{"compound": "hexagonal boron nitride", "system": "oxygen-hydrogen pair (O_N–H_i), at the measured lattice, charge +1, spin 1/2, about Cs symmetry, nucleus: B with 3 N at 1.44 to 1.46 Å, 2.35 Å from the atom with the most spin, mean of 2 alike", "method": "PBEsol on HSE06 geometries", "isotropic ¹¹B hyperfine coupling a [MHz]": -2.77, "axial ¹¹B hyperfine coupling b (A∥ = a + 2b) [MHz]": 1.10, "quadrupole coupling eQVzz/h of ¹¹B [MHz]": 3.44, "net spin on the atom (in its Voronoi cell) [electrons]": 0.006}